compound	system	functional	remark	energy relative to the polar Pca21 film [meV per formula unit]
Y:HfO2 in the non-polar Pbcn phase, with Y on 6.25% of cation sites and compensating V_O on 1.56% of O sites	clamped to the polar phase's (001) plane at -2% biaxial strain, in its own lowest orientation, one quasi-random Hf30Y2O63 cell	GGA-PBEsol	not checked against measurements	53.3